{"compound": "C20H16Br2CuN8O8", "space_group": "P-1", "method": "r2SCAN+rVV10", "local magnetic moment on Cu [μ_B]": 0.68}
{"compound": "CoNi2Pt", "space_group": "I4/mmm", "method": "DFT (r2SCAN)", "local magnetic moment on Co [μ_B]": 2.05, "local magnetic moment on Ni [μ_B]": 0.87, "local magnetic moment on Pt [μ_B]": 0.40}
{"compound": "NaSmP2S6", "space_group": "P21/c", "method": "DFT (r2SCAN)", "electric field gradient (EFG) Vzz at sodium nuclei [×10²¹ V/m²]": 0.43, "η of the EFG at Na": 0.49, "Na quadrupolar coupling constant CQ (absolute value) [MHz]": 1.08, "highest zero-field quadrupole resonance frequency of the Na nuclei [MHz]": 0.561}
{"compound": "CsNpRuS3", "space_group": "P21/m", "method": "r2SCAN+rVV10", "cell volume per atom [A^3/atom]": 28}
{"compound": "Cs2Pb2Si2O7", "space_group": "P-3m1", "method": "DFT (r2SCAN)", "mh (∥ ab) [m_e]": 4.1, "mh* along c [m_e]": 36}
{"compound": "CaLaPd4Si4", "space_group": "P4/mmm", "method": "DFT (r2SCAN)", "nearest-neighbour Si–Si distance [Å]": 2.40, "dNN(Pd–Si) [Å]": 2.45, "dNN(Ca–Pd) [Å]": 3.22, "dNN(La–Si) [Å]": 3.24}
{"compound": "C13H18O6", "space_group": "C2", "method": "r2SCAN+rVV10", "per-atom electron population of the occupied C(2p) states": 2.7, "C 2p-band center vs. VBM (occupied states) [eV]": -5.30, "per-atom electron population of the occupied H(1s) states": 0.7, "H 1s-band center vs. VBM (occupied states) [eV]": -5.26, "per-atom electron population of the occupied O(2p) states": 4.3, "O 2p-band center vs. VBM (occupied states) [eV]": -4.12}
{"compound": "VCr2Ga2", "space_group": "C2/m", "method": "DFT (r2SCAN)", "dNN(Cr–Ga) [Å]": 2.65, "dNN(V–Cr) [Å]": 2.66}
{"compound": "NaCm(SO4)2", "space_group": "P-1", "method": "DFT (r2SCAN)", "dNN(S–O) [Å]": 1.47, "Cm–O nearest-neighbor distance [Å]": 2.38, "dNN(Na–O) [Å]": 2.38}
{"compound": "PtAu3Bi6", "space_group": "P21/c", "method": "r2SCAN+rVV10", "dNN(Pt–Bi) [Å]": 2.76, "dNN(Au–Bi) [Å]": 2.85}
{"compound": "YMnInS3", "space_group": "Cmcm", "method": "DFT (r2SCAN)", "antiferromagnetic ordering temperature [K]": 108, "mean-field critical temperature [K]": 285, "Weiss temperature [K]": -375, "magnon band width [meV]": 35, "maximum spin-wave velocity [km s⁻¹]": 21, "lowest magnon velocity [km s⁻¹]": 0.89}
{"compound": "Bi14O16(SO2)(SO4)4", "space_group": "C2", "method": "r2SCAN shifted to the HSE06 gap", "RI at 589 nm (vibration direction 7° from a)": 2.23, "index of refraction along b at a wavelength of 589 nm": 2.30, "refractive index approximately perpendicular to (001) at a wavelength of 589 nm": 2.37}